Calculated properties

compound; case; theory; remark; 200 K lattice thermal conductivity [W/m·K]; 400 K lattice thermal conductivity [W/m·K]; 600 K lattice thermal conductivity [W/m·K]
4H-silicon carbide; Au incorporated on the Si sublattice (Au_Si), 4H polytype, hexagonal (h) Si site, neutral, 3 unpaired electrons, 1e20 defects/cm³, averaged over directions; PBEsol (partly with r2SCAN force constants) + T-matrix and Boltzmann transport; "the same calculation in r2SCAN missed its lab check; leaves out scattering by the defect's spin or reorientation; from a small supercell, whose images affect the defect strongly"; 168; 107; 80.3